Simulation summary

Crystal; Case; Functional; Remark; Result
clean Cu(111) surface; "H2O adsorbed on a full inhibitor layer of butanoic acid (bound by nPrCOOH → C4H7O2* + ½ H2; 6.1 per nm²), 1.48 nm² cell"; transition-state theory on optB88-vdW//r2SCAN+rVV10; "r2SCAN+rVV10 missed its lab check on layers' densities and losses; includes a rearrangement of the surface; may be too slow, as its settled product isn't used"; "Arrhenius parameter Ea of molecular desorption at 250 °C 0.58 eV; log10 of the rate coefficient for molecular desorption in s⁻¹ at 150 °C 10.1; log10 of the rate coefficient for molecular desorption in s⁻¹ at 250 °C 11.4; log10 of the rate coefficient for molecular desorption in s⁻¹ at 350 °C 12.3; log10 of the rate coefficient for molecular desorption in s⁻¹ at 450 °C 13.0"
bare Ru(0001); "bis(cyclopentadienyl)nickel adsorbed on a full inhibitor layer of (dimethylamino)trimethylsilane (bound by SiMe3(NMe2) → SiC5H14N* + ½ H2; 1.9 per nm²), less one molecule per cell,, 1.57 nm² cell"; transition-state theory on optB88-vdW//r2SCAN+rVV10; "not checked against measurements; with estimated vibrations"; "Arrhenius parameter Ea of molecular desorption at 250 °C 3.44 eV; log10 of the rate coefficient for molecular desorption in s⁻¹ at 150 °C -21.4; log10 of the rate coefficient for molecular desorption in s⁻¹ at 250 °C -13.6; log10 of the rate coefficient for molecular desorption in s⁻¹ at 350 °C -8.3"
native oxide of molybdenum, modeled as amorphous MoO3 with 4.1 OH per nm²; "H2O adsorbed on a full inhibitor layer of butylphosphonic acid (bound by BuPO3H2 + OH* → PC4H10O3* + H2O; 3.4 per nm²), 1.46 nm² cell"; transition-state theory on r2SCAN+rVV10; "this method missed its lab check on layers' densities and losses; one patch of a glass that a learned potential made"; "Arrhenius parameter Ea of molecular desorption at 250 °C 0.35 eV; base-10 logarithm of the Arrhenius A factor for non-dissociative desorption in s⁻¹ at 250 °C 15.4; log10 of the rate coefficient for molecular desorption in s⁻¹ at 150 °C 11.3; log10 of the rate coefficient for molecular desorption in s⁻¹ at 250 °C 12.1; log10 of the rate coefficient for molecular desorption in s⁻¹ at 350 °C 12.6; log10 of the rate coefficient for molecular desorption in s⁻¹ at 450 °C 13.0"
amorphous HfO2 surface bearing 6.7 OH groups per nm²; B2H6 adsorbed, 1.19 nm² cell; transition-state theory on rev-vdW-DF2//r2SCAN+rVV10; "not checked against measurements; one patch of a glass that a learned potential made"; "Arrhenius parameter Ea of molecular desorption at 250 °C 0.38 eV; log10 of the rate coefficient for molecular desorption in s⁻¹ at 150 °C 10.8; log10 of the rate coefficient for molecular desorption in s⁻¹ at 250 °C 11.7; log10 of the rate coefficient for molecular desorption in s⁻¹ at 350 °C 12.2; log10 of the rate coefficient for molecular desorption in s⁻¹ at 450 °C 12.6"
amorphous Ta2O5 surface bearing 4.7 OH groups per nm²; (1,3-cyclohexadiene)(p-cymene)ruthenium adsorbed, 1.27 nm² cell; transition-state theory on r2SCAN+rVV10; "not checked against measurements; one patch of a glass that a learned potential made; the slab has a lower form"; "Arrhenius parameter Ea of molecular desorption at 250 °C 1.37 eV; base-10 logarithm of the Arrhenius A factor for non-dissociative desorption in s⁻¹ at 250 °C 19.1; log10 of the rate coefficient for molecular desorption in s⁻¹ at 150 °C 2.7; log10 of the rate coefficient for molecular desorption in s⁻¹ at 250 °C 5.9; log10 of the rate coefficient for molecular desorption in s⁻¹ at 350 °C 8.0; log10 of the rate coefficient for molecular desorption in s⁻¹ at 450 °C 9.5"
bare TiN(100) surface; "RuO4 adsorbed on a full inhibitor layer of methanesulfonic acid (bound by MeSO3H → CH3SO3* + ½ H2; 5.6 per nm²), 1.78 nm² cell"; transition-state theory on r2SCAN+rVV10; "not checked against measurements; its electronic state is in doubt; the adsorbed precursor is ionized, so this holds only at about one per cell; with estimated vibrations"; "Arrhenius parameter Ea of molecular desorption at 250 °C 0.63 eV; base-10 logarithm of the Arrhenius A factor for non-dissociative desorption in s⁻¹ at 250 °C 15.4; log10 of the rate coefficient for molecular desorption in s⁻¹ at 150 °C 7.9; log10 of the rate coefficient for molecular desorption in s⁻¹ at 250 °C 9.3; log10 of the rate coefficient for molecular desorption in s⁻¹ at 350 °C 10.3"
clean Mo(110) surface; "(tert-butylimido)tris(dimethylamido)tantalum adsorbed on a full inhibitor layer of aniline (bound by aniline → C6H6N* + ½ H2; 2.6 per nm²), less one molecule per cell,, 1.54 nm² cell"; transition-state theory on optB88-vdW//r2SCAN+rVV10; "not checked against measurements; its electronic state is in doubt; with estimated vibrations"; "Arrhenius parameter Ea of molecular desorption at 250 °C 1.13 eV; log10 of the rate coefficient for molecular desorption in s⁻¹ at 150 °C 6.3; log10 of the rate coefficient for molecular desorption in s⁻¹ at 250 °C 8.9; log10 of the rate coefficient for molecular desorption in s⁻¹ at 350 °C 10.7"
amorphous Si3N4 surface with 4.3 F atoms and 4.3 NH groups per nm²; (1-ethyl-1,4-cyclohexadiene)(ethylbenzene)ruthenium adsorbed, 1.16 nm² cell; transition-state theory on rev-vdW-DF2//r2SCAN+rVV10; "not checked against measurements; crowded by its periodic images; one patch of a glass that a learned potential made; the slab has a lower form"; "Arrhenius parameter Ea of molecular desorption at 250 °C 0.73 eV; log10 of the rate coefficient for molecular desorption in s⁻¹ at 150 °C 9.6; log10 of the rate coefficient for molecular desorption in s⁻¹ at 250 °C 11.3; log10 of the rate coefficient for molecular desorption in s⁻¹ at 350 °C 12.4"
hydroxylated wurtzite ZnO(0001) (5.6 bridging OH/nm²); tricarbonyl(2,3-dimethylbutadiene)ruthenium adsorbed, 1.08 nm² cell; transition-state theory on optB88-vdW//r2SCAN+rVV10; "not checked against measurements; a lower, reacted state exists; the polar slab has an unscreened field"; "Arrhenius parameter Ea of molecular desorption at 250 °C 0.76 eV; log10 of the rate coefficient for molecular desorption in s⁻¹ at 150 °C 8.9; log10 of the rate coefficient for molecular desorption in s⁻¹ at 250 °C 10.6; log10 of the rate coefficient for molecular desorption in s⁻¹ at 350 °C 11.8; log10 of the rate coefficient for molecular desorption in s⁻¹ at 450 °C 12.6"
α-cristobalite SiO2(101) with a surface OCH3 density of 4.9 nm⁻²; RuO4 adsorbed, 1.63 nm² cell; transition-state theory on HSE06-D3(BJ)//r2SCAN+rVV10; not checked against measurements; "Arrhenius parameter Ea of molecular desorption at 250 °C 0.38 eV; log10 of the rate coefficient for molecular desorption in s⁻¹ at 150 °C 10.9; log10 of the rate coefficient for molecular desorption in s⁻¹ at 250 °C 11.8; log10 of the rate coefficient for molecular desorption in s⁻¹ at 350 °C 12.3; log10 of the rate coefficient for molecular desorption in s⁻¹ at 450 °C 12.7"
bare W(110); "triethylaluminium adsorbed on a full inhibitor layer of aniline (bound by aniline → C6H6N* + ½ H2; 2.7 per nm²), less one molecule per cell,, 1.48 nm² cell"; transition-state theory on rev-vdW-DF2//r2SCAN+rVV10; "not checked against measurements; with estimated vibrations"; "Arrhenius parameter Ea of molecular desorption at 250 °C 1.75 eV; log10 of the rate coefficient for molecular desorption in s⁻¹ at 150 °C -0.4; log10 of the rate coefficient for molecular desorption in s⁻¹ at 250 °C 3.6; log10 of the rate coefficient for molecular desorption in s⁻¹ at 350 °C 6.3"
OH/H-terminated Si(100)-(2×1) (one of each per dimer, all OH on the same side of the dimer row); tricarbonyl(2,3-dimethylbutadiene)ruthenium adsorbed, 1.18 nm² cell; transition-state theory on ωB97M-V//r2SCAN+rVV10; not checked against measurements; "Arrhenius parameter Ea of molecular desorption at 250 °C 0.62 eV; log10 of the rate coefficient for molecular desorption in s⁻¹ at 150 °C 10.7; log10 of the rate coefficient for molecular desorption in s⁻¹ at 250 °C 12.2; log10 of the rate coefficient for molecular desorption in s⁻¹ at 350 °C 13.1"